DFT results

cubic In$_2$O$_3$ (space group Ia-3) in which Se replaces 3.12% of the In atoms (9.5×10²⁰ cm⁻³), neutral impurity under periodic boundary conditions, site surrounded by 6 O, site-symmetry group 1, cell held at the undoped r2SCAN lattice, without spin-orbit coupling by r²SCAN (remark: the same calculation in HSE06 missed its lab check; another form is close in energy, and other methods may prefer it) -> Fermi level above the valence band edge 2.880 eV, rise of the absorption edge 1.246 eV, optical effective mass of the electrons 0.413 m_e, unscreened plasma energy 1.79 eV